DFT results

When LaNdO3 in P3m1 is calculated with PBE, the lattice parameter a is 3.873 angstrom, the lattice constant c is 6.156 angstrom, the ρ is 6.878 g/cc, the mean nearest-neighbour distance is 2.398 angstrom, the minimum first-shell coordination distance d_min of O is 2.307 angstrom and the maximum first-shell O–neighbour separation r_max is 2.751 angstrom.
When inverse spinel MgGa2O4 in Imma is calculated with HSE06@PBE, the calculated band-gap energy is 4.09 eV.
We ran PBE+D3(BJ) on W2Mo2SSe7 in Pm ((001) in-plane biaxial strain of +4.5%, no out-of-plane cell relaxation) and found that its harmonic average of the effective mass of holes over crystal directions is 0.728 m₀, its energy relative to the unstrained structure is 52.53 meV atom⁻¹ and its average in-plane normal stress (+ tensile, − compressive) is 9.003 GPa.
We ran PBE on Ba2TiSnO6 in P4/mmm (uniaxially strained by +2.4% along [001]) and found that its electron effective mass m* is 0.38 m₀.